First-principles data

Ba3 O6 Sc2 (space group I4/mmm, #139) / DD-RSH-CAM with spin-orbit coupling / theoretical excess of the least direct gap over the band gap by DD-RSH-CAM: 0.00 eV
wurtzite BeO (space group P63mc) / DD-RSH-CAM / theoretical excess of the least direct gap over the band gap by DD-RSH-CAM: 0.00 eV